Computed values

crystal	space group	theory	result
GaSm	Cmcm	r²SCAN	single-crystal elastic constant C11 103 GPa; single-crystal elastic constant C12 43.6 GPa; single-crystal elastic constant C13 47.9 GPa; single-crystal elastic constant C22 112 GPa; single-crystal elastic constant C23 36.9 GPa; single-crystal elastic constant C33 118 GPa
Y3In2Al	P4/mmm	r²SCAN	Fermi-level density of states 0.43 per eV per atom